1. CaCu$_4$Zn$_4$(101) surface in I4/m, t$_{film}$ = 3.8 Å: PET-MAD-S 1.6 (machine-learned potential) surface energy σ 1.18 J m⁻²
2. WMo$_4$Si$_3$(101) surface in I4/mcm, t$_{film}$ = 6.6 Å: r2SCAN+SOC (remark: doubtful: it includes the strain energy of another functional's geometry) surface energy σ 2.44 J m⁻²
3. Y6ZnSe5 in C2/m, (010) surface, 12.1 Å film: LDA (remark: doubtful: it includes the strain energy of another functional's geometry) surface energy σ 1.08 J m⁻²
4. Y$_2$PtTe(11$\bar{2}$0) surface in R$\bar{3}$m, t$_{film}$ = 8.2 Å: HSE06 (remark: doubtful: it includes the strain energy of another functional's geometry) surface energy σ 0.90 J m⁻²
5. NpRu2Si2 in I4/mmm, (100) surface, 6.2 Å film: r2SCAN (remark: doubtful: it includes the strain energy of another functional's geometry) surface energy σ 2.32 J m⁻²
6. ZrInSn(001) surface in Cmcm, t$_{film}$ = 6.2 Å: LDA (remark: doubtful: it includes the strain energy of another functional's geometry) surface energy σ 1.39 J m⁻²
7. CuZrF$_6$(001) surface in C2/m, t$_{film}$ = 12.4 Å: PBEsol surface energy σ 0.16 J m⁻²
8. InAlAsSb(100) surface in Pmn2$_1$, t$_{film}$ = 6.5 Å: PBEsol surface energy σ 0.55 J m⁻²
9. Lu2MoO6 in I-42m, (101) surface, 7.7 Å film: PBEsol surface energy σ 0.69 J m⁻²
10. La$_2$SbO$_2$(100) surface in I4/mmm, t$_{film}$ = 8.0 Å: PBEsol surface energy σ 0.85 J m⁻²
11. WRhPt3Ni in Cmcm, (110) surface, 8.1 Å film: r2SCAN surface energy σ 2.27 J m⁻²
12. Nb4SiBi2 in I4/mcm, (101) surface, 11.1 Å film: rev-vdW-DF2 (remark: doubtful: it includes the strain energy of another functional's geometry) surface energy σ 1.71 J m⁻²
13. Au$_3$In$_2$Bi(010) surface in Cmcm, t$_{film}$ = 11.5 Å: GAM (remark: doubtful: it includes the strain energy of another functional's geometry) surface energy σ 0.34 J m⁻²
14. Ni$_4$CuSe$_8$(001) surface in F$\bar{4}$3m, t$_{film}$ = 14.8 Å: HSE06 (remark: doubtful: it includes the strain energy of another functional's geometry) surface energy σ 0.27 J m⁻²
15. CaV2O6 in C2/c, (110) surface, 14.0 Å film: WC (remark: doubtful: it includes the strain energy of another functional's geometry) surface energy σ 0.42 J m⁻²
16. W$_3$Mo$_2$Ni(010) surface in Amm2, t$_{film}$ = 4.8 Å: r2SCAN surface energy σ 3.37 J m⁻²